Simulation summary

formula & space group & case & method & Hill-averaged shear modulus G$_{H}$ [GPa] & aggregate Young's modulus Y (VRH) [GPa] & ν$_{VRH}$ & polycrystalline P-wave velocity [km s⁻¹] & polycrystalline transverse sound velocity [km s⁻¹] & elastic Debye temperature θ$_{D}$ [K] \\
\hline
BaAl$_{2}$Ga$_{2}$ & Fmmm, orthorhombic & 3:3 superlattice & PET-OMAD-S (machine-learned potential) & 25.34 & 64.91 & 0.281 & 4.117 & 2.273 & 267.5 \\